Calculated properties

Butanoic acid adsorbed on SiOCH model surface of methylated a-SiO2 (2.8 Si-CH3/nm², 1.4 OH/nm²) (surface cell area 1.45 nm², p = 10 Pa) was studied in transition-state theory on optB88-vdW//r2SCAN+rVV10 (remark: not checked against measurements; one patch of a glass that a learned potential made; the slab may have a lower form), where its log10 of the equilibrium site occupancy (fraction of sites) by the intact molecule at 250 °C, neglecting reactions equals -3.7. MoOCl4 adsorbed on a full inhibitor layer of butanal (bound by butanal → C4H7O* + ½ H2; 4.0 per nm²) on bare W(110) (1.48 nm² cell, gas at 10 Pa) was studied in transition-state theory on optB88-vdW//r2SCAN+rVV10 (remark: not checked against measurements; it binds more strongly between the inhibitors; rates may be too high at low temperature; the adsorbed precursor is ionized, so this holds only at about one per cell; with estimated vibrations), where its log10 of the equilibrium site occupancy (fraction of sites) by the intact molecule at 400 °C, neglecting reactions equals -3.6. HfCl4 adsorbed on a full inhibitor layer of trimethoxy(propyl)silane (bound by Si(nPr)(OMe)3 → SiC6H15O3* + ½ H2; 1.9 per nm²) on bare Ru(0001) (1.57 nm² cell, gas at 10 Pa) was studied in transition-state theory on optB88-vdW//r2SCAN+rVV10 (remark: not checked against measurements; with estimated vibrations), where its log10 of the equilibrium site occupancy (fraction of sites) by the intact molecule at 250 °C, neglecting reactions equals -3.9. Within transition-state theory on rev-vdW-DF2//r2SCAN+rVV10, tricarbonyl(cycloheptatriene)molybdenum adsorbed on a full inhibitor layer of acetic acid (bound by AcOH + NH2* → C2H3O2* + NH3; 4.3 per nm²) on amorphous Si3N4 surface with 4.3 NH2 nm⁻² and 4.3 NH nm⁻² (surface cell area 1.16 nm², p = 10 Pa) (remark: not checked against measurements; one patch of a glass that a learned potential made; the slab has a lower form; with estimated vibrations) is found to have a log10 of the equilibrium site occupancy (fraction of sites) by the intact molecule at 250 °C, neglecting reactions of -7.6. MoCl5 adsorbed on a full inhibitor layer of ethanol (bound by EtOH + OH* → C2H5O* + H2O; 5.4 per nm²), less one molecule per cell, on non-crystalline Al2O3 with 7.2 surface OH groups per square nanometer (surface cell area 1.11 nm², p = 10 Pa) was studied in transition-state theory on rev-vdW-DF2//r2SCAN+rVV10 (remark: not checked against measurements; one patch of a glass that a learned potential made; the slab has a lower form; with estimated vibrations), where its log10 of the equilibrium site occupancy (fraction of sites) by the intact molecule at 400 °C, neglecting reactions equals -10.0.